First-principles data

At the r2SCAN+rVV10 level, wurtzite AlN alloyed with Ga and La at 16.7% and 16.7% of the cation sites, respectively (zero stress, single Al32Ga8La8N48 SQS, homogeneous polarization switching via the nonpolar h-BN-like phase) shows a mean anion displacement between the two polarization states, relative to the cations of 1.231 Å and an effective charge per anion over the polarisation reversal path of -2.96 e.

At the r2SCAN+rVV10 level, wurtzite GaN alloyed with Zn and Sn at 25% and 25% of the cation sites, respectively (zero stress, single Ga24Zn12Sn12N48 SQS, homogeneous polarization switching via the nonpolar h-BN-like phase) shows a mean anion displacement between the two polarization states, relative to the cations of 1.308 Å and an effective charge per anion over the polarisation reversal path of -2.97 e.

At the r2SCAN+rVV10 level, Ba/Ta co-substituted Pca2₁ Hf0.5Zr0.5O2 (Ba on 6.25% of cation sites, Ta on 12.5% of cation sites) (zero stress, single Hf13Zr13Ta4Ba2O64 SQS, homogeneous polarization switching via Pbcm, O ions crossing the cation planes) shows a mean anion displacement between the two polarization states, relative to the cations of 0.656 Å and an effective charge per anion over the polarisation reversal path of -2.07 e.

According to r2SCAN+rVV10, La/Nb co-substituted Pca2₁ ZrO2 (La on 6.25% of cation sites, Nb on 6.25% of cation sites) (biaxially strained (+2%) (001) film, single Zr28La2Nb2O64 SQS, coherent polarization reversal through the tetragonal structure) (remark: the tetragonal structure is no minimum here, so the path may pass by others) has a mean anion displacement between the two polarization states, relative to the cations of 0.488 Å and an effective charge per anion over the polarisation reversal path of -1.89 e.